Computed values

1. 4H-SiC, Cl_{C}-B_{Si} complex, 4H polytype, charge +2, on the Si site with 4 C at 1.88 to 1.89 Å and the C site with 4 Si at 1.88 to 1.90 Å, atom: C with 1 B at 1.64 Å and 3 Si at 1.90 to 1.93 Å, 1.6 Å from the defect: r²SCAN QTAIM atomic charge of C in the ground state -2.60 e, C Bader charge variation ΔQ with respect to the perfect lattice 0.13 e
2. α-cristobalite SiO2(101) with 4.9 single silanols per nm², C atom (in C10H15Sr; bonded to 3 H and C; one of 5 alike) of reacted Sr(C5Me5)2 (split into C10H15Sr (on O) and C10H16 (with H from the slab, with no bond to the surface)), coverage 0.61 per nm²: r2SCAN on r2SCAN+rVV10 geometries (remark: other products may be lower) Q_Bader of C (ground state) 0.02 e, atoms-in-molecules (AIM) charge on C with the core vacancy present and its charge counted -1.11 e, Bader electrons gained by the adsorbate upon core-hole creation (overestimates the charge transfer) 0.05, range of initial-state C 1s core-level shifts among like atoms (max − min) 0.26 eV